First-principles data

ionizing electron–CoF(CO)₃ collision in the gas phase that yields the CoF(CO)₂ cation, a neutral CO fragment and 2 free electrons | PBE0-D3(BJ)//ωB97X-D3(BJ) (remark: not checked against measurements; a ground state's spin is unsure) | thermochemical threshold energy at 0 K 9.46 eV
the gas-phase dissociative electron attachment e⁻ + ZrCl2(NMe2) → ZrCl2⁻ + NMe2 | ωB97M-V//ωB97X-D3(BJ) (remark: not checked against measurements) | thermochemical threshold energy at 0 K 2.54 eV